First-principles data

When F on O's site next to Ga on Al's site in θ-Al2O3 (space group C2/m) (charge 0, spin 1/2, on the Al site with 4 O at a mean 1.77 Å and the O site with 3 Al at a mean 1.83 Å, about Cs symmetry, nucleus: O with 3 Al at 1.77 to 1.88 Å, 3.46 Å from the atom with the most spin, mean of 2 alike) is calculated with r2SCAN on HSE06 geometries (remark: this charge is never the stable one; in a test radical the isotropic part was over 25% off the all-electron value), the ¹⁷O hyperfine coupling (A_xx + A_yy + A_zz)/3 is -10.5 MHz and the axial component of the ¹⁷O hyperfine tensor, (A∥ − A_iso)/2 is -0.99 MHz.
We ran r2SCAN+rVV10 on the band of the symmetric Si-C stretch of CH3 bonded to Si (mixed with the symmetric Si-O stretch of O bonded to two Si; 4 modes per cell) on α-cristobalite SiO2(101) surface with 2.4 trimethylsiloxy and 2.4 OH groups per nm² (1.6 nm² cell) (remark: not checked against measurements; one of several forms of this termination; less sure, as it couples to atoms that were held) and found that its out-of-plane IR intensity per cell is 18 km/mol.